Calculated properties

Q: What does r²SCAN+rVV10 give for Sc₄GeS₂ (Cmcm)?
A: The net magnetization is 0.00 Bohr magnetons per atom.

Task: estimate the r2SCAN result for Mo2NiP (I-42m).
Answer: B0 237 GPa

Q: What does r2SCAN give for Fe₅NiGa₆ (Cmmm)?
A: The B0 is 141 GPa.

Q: What does r2SCAN give for the (331) Zn₈Te₇S surface (F4̄3m)?
A: The surface energy is 0.42 J/m^2.

Q: What does r2SCAN give for the (201) La₂Pd₂Al surface (C2/c)?
A: The surface energy is 1.04 J/m^2.

Task: estimate the r2SCAN result for the (107) Ca₇Sb₃O₂ surface (I4/mmm).
Answer: workfunction 3.02 eV

Q: What does a search for surface states (r²SCAN) give for BiMg2O4 (P2221)?
A: The calculated energy depth to which empty surface states extend into the bandgap is 0.00 eV, the calculated band gap narrowing due to occupied surface states is 0.00 eV and the calculated energy range of the band gap covered by surface states is 0.00 eV.

Q: What does r2SCAN give for the (20-21) surface of Mn3Ni (P63/mmc)?
A: The workfunction is 4.40 eV.